formula	symmetry	case	theory	remark	mean distance to the nearest neighbour [Å]	shortest distance from Fe to its first shell of neighbours [Å]	longest distance from Fe to its first shell of neighbours [Å]
Ni3PtFe3Mn	Cm	[010]–[001] shear strain: +3.6%	PBEsol	not the ground state	2.468	2.430	2.621